B3LYP-D4/C-PCM with no outer waters predicts that [Ge(H₃SiO₄)₂(OH)₄]²⁻ in aqueous solution (octahedral, singlet, ligand bound by 2 O, protonated at O ×6; ligand, in any protonation state: silicate) has a minimum bond distance r(Ge–O_lig) of 1.922 Å, a longest Ge–O(ligand) bond length of 1.963 Å, a shortest Ge–O(hydroxo) bond distance of 1.890 Å and a longest Ge–OH bond of 1.927 Å.